Calculated properties

With r2SCAN meta-GGA, we obtain for a dilute Cu solute in Zr2WC3 (C2/m) a dissolution energy of copper of 2.23 eV, an enthalpy of solution of Cu at saturation of 2.23 eV, a Cu impurity relaxation volume Ω_rel of 9.2 Å^3 and a heat of solution at saturation minus that from the element of 0.00 eV.
Calculations on Ag2Ir4Sc5Na (P4/nmm) with r2SCAN meta-GGA yield an elongation of the equilibrium crystal shape of 1, an equilibrium crystal shape (ECS) flatness of 4.82, a fraction of the Wulff shape covered by the predominant {hkl} family of 71 %, a weighted surface energy γ̄ (Wulff shape) of 0.65 J/m2, an energy of formation of a 5 nm nanocrystal of -0.654 eV atom⁻¹ and a Wulff shape sphericity Ψ of 0.61.
With r2SCAN+rVV10, we obtain for Na5InC12(BH4)2 (P21/m) a ΔEf of -0.2 eV atom⁻¹.
With r2SCAN meta-GGA, we obtain for Hf2B3Bi (P-3m1) a theoretical density of 11.48 g/cc, an energy relative to competing phases of 39 meV atom⁻¹, a cohesive energy of the solid of 6.40 eV atom⁻¹ and a D(EF) of 0.21 per eV per atom.
Calculations on the Ca_Dy defect in Dy9Pr6H4O15F11 (Cm) with derived from HSE06, and from the study of a defect (r2SCAN, against HSE06's band edges) (remark: 4f levels left out) yield an impurity acceptor level depth, measured from the closest band edge of 2.68 eV.
Calculations on Cs2Nb3F9 (C2/m) with HSE06 hybrid DFT yield a theoretical Eg^dir of 2.26 eV.
Calculations on YTeBr (Pnma) with r2SCAN+rVV10 yield a theoretical density of 5.21 g/cc, an energy relative to competing phases of 48 meV atom⁻¹ and a cohesive energy of the solid of 4.61 eV atom⁻¹.
Calculations on VTa4Ca4CsO16 (P21/c) with HSE06 hybrid DFT yield a theoretical band gap Eg of 1.4 eV.
With r2SCAN meta-GGA, we obtain for Y2NS (R-3m) a net magnetization of 0.0 μB per atom.
Calculations on La3O7N (P-1) with r2SCAN meta-GGA yield a ΔEf of -2.7 eV atom⁻¹.
Calculations on AlYLi2O4 (I-42m) with HSE06 hybrid DFT yield an average volume per atom of 10 Å³ per atom.
Calculations on CaSr2Li2Na2Si2N6 (Cm) with HSEsol yield a ΔEf of -0.9 eV atom⁻¹.
Calculations on GeBr2 (Pnma) with r2SCAN+rVV10 yield a ΔEf of -0.6 eV atom⁻¹.
With r2SCAN meta-GGA, we obtain for the (101) facet of Au2ZnSiSe4 (I-4) a surface energy per unit area of 0.1 J/m2.
Calculations on the (001) facet of perovskite RhSrO3 (Pnma) with r2SCAN meta-GGA yield a surface energy per unit area of 1.2 J/m2.
With r2SCAN meta-GGA, we obtain for TcIn22Sc8CdS48 (R3) a theoretical density of 4.39 g/cc, an energy relative to competing phases of 58 meV atom⁻¹ and a cohesive energy of the solid of 4.00 eV atom⁻¹.
With r2SCAN meta-GGA, we obtain for W2La3Li3O12 (Ia-3d) a weighted surface energy γ̄ (Wulff shape) of 0.95 J/m2, a fraction of the Wulff shape covered by the predominant {hkl} family of 92 %, an equilibrium crystal shape (ECS) flatness of 1, an elongation of the equilibrium crystal shape of 1, a Wulff shape sphericity Ψ of 0.92 and an energy of formation of a 5 nm nanocrystal of -2.894 eV atom⁻¹.
With r2SCAN meta-GGA, we obtain for the (10-11) facet of Mo2Ti3GeC4 (P63/mmc) a surface energy per unit area of 2.1 J/m2.
Calculations on MgTeO3 (Pnma) with r2SCAN+U yield a theoretical density of 5.47 g/cc and an energy relative to competing phases of 62 meV atom⁻¹.
Calculations on the (010) surface of BeIr2O4 (Pnma) with r2SCAN meta-GGA (remark: may be polar) yield a surface energy per unit area of 1.8 J/m2.
Calculations on Na3NbSe4 (Fdd2) with r2SCAN+rVV10 yield an average volume per atom of 26 Å³ per atom.
Calculations on LaPtP (P-6m2) with r2SCAN meta-GGA yield a shear modulus G of 48 GPa and an elastic modulus of 127 GPa.
With r2SCAN+rVV10, we obtain for Cu5Sn6Sb2 (R-3m) a ΔEf of 0.0 eV atom⁻¹.
Calculations on Ga2Ca3 (P42/mnm) with r2SCAN meta-GGA yield a B0 of 36 GPa.
Calculations on Co2LaGe2 (I4/mmm) with DFT (PBEsol) yield an average volume per atom of 17 Å³ per atom.
With r2SCAN+rVV10, we obtain for ZnTlGaSb2 (P4bm) (no spin) a ΔEf of -0.1 eV atom⁻¹.
With r2SCAN meta-GGA, we obtain for NiCu2KO6 (Cmcm) a theoretical density of 3.95 g/cc, an energy relative to competing phases of 75 meV atom⁻¹, a cohesive energy of the solid of 3.86 eV atom⁻¹ and a D(EF) of 0.35 per eV per atom.
Calculations on NaKSb2S4 (C2) with HSE06 hybrid DFT yield a theoretical Eg^dir of 1.93 eV and a theoretical Eg^SOC of 1.85 eV.
With r2SCAN meta-GGA, we obtain for the (112) facet of Al6TiSc2 (I41/amd) a vacuum work function of 3.9 eV.
With r2SCAN meta-GGA, we obtain for the (010) facet of BiPbLa2 (Cmcm) a r2SCAN molecular adsorption energy of N2 of -0.86 eV.
Calculations on InBi4K5Se2S8 (R-3m) with r2SCAN+rVV10 yield a B0 of 45 GPa.
Calculations on KThPt4 (R-3m) with r2SCAN meta-GGA (remark: with most of the surface rearranged) yield an elongation of the equilibrium crystal shape of 1, an equilibrium crystal shape (ECS) flatness of 1.4, a fraction of the Wulff shape covered by the predominant {hkl} family of 31 %, a weighted surface energy γ̄ (Wulff shape) of 0.94 J/m2, an energy of formation of a 5 nm nanocrystal of -0.629 eV atom⁻¹ and a Wulff shape sphericity Ψ of 0.92.